Computed values

* hexagonal Zr2Fe3Al (P63/mmc, no. 194): r²SCAN formation energy per atom -0.3 eV/atom
* trigonal ZrSnSe4 (P-3m1, no. 164): optB86b-vdW formation energy per atom -0.9 eV/atom